Simulation summary

AgZnSH (R-3m), constrained to the NaZnSH lattice by DFT (r2SCAN) => average nearest-neighbor distance 2.079 Å, average distance from the Ag site to its 6 nearest neighbors 2.607 Å
Cs₂SrMg₂S₄ (C2/m), +1.6% biaxial strain in (001), no Poisson relaxation by hybrid DFT (HSE06) => average nearest-neighbor distance 2.753 Å, shortest S–neighbor distance in the first coordination shell 2.395 Å, distance from S to its farthest first-shell neighbor 2.526 Å
Ga₂BP₃ (Imm2), constrained to the Al₂BP₃ lattice by DFT-PBEsol => average nearest-neighbor distance 2.114 Å, average distance from the Ga site to its 4 nearest neighbors 2.345 Å
CrMn₂Ni (Fm-3m), +3.6% biaxial strain in (001), no Poisson relaxation by DFT-PBEsol (remark: doubtful) => average nearest-neighbor distance 2.504 Å, shortest Mn–neighbor distance in the first coordination shell 2.504 Å, distance from Mn to its farthest first-shell neighbor 2.504 Å
Pb4Se3S (Cm), on the lattice of Sn4Se3S by DFT-PBEsol => average nearest-neighbor distance 2.719 Å, mean first-shell distance ⟨R⟩ for the Pb site 2.833 Å
Be4CdTe5 (I-4m2), +1.6% uniaxial strain along [001], other dimensions held by hybrid DFT (HSE06) => average nearest-neighbor distance 2.502 Å, shortest Be–neighbor distance in the first coordination shell 2.459 Å, distance from Be to its farthest first-shell neighbor 2.479 Å
CaPdGa6 (P4/mmm), on the lattice of CaPdAl6 by DFT (r2SCAN) => average nearest-neighbor distance 2.653 Å, mean first-shell distance ⟨R⟩ for the Ga site 2.775 Å
SrAsPN4 (Cc), on the lattice of CaAsPN4 by DFT (r2SCAN) => average nearest-neighbor distance 1.789 Å, average distance from the Sr site to its 7 nearest neighbors 2.661 Å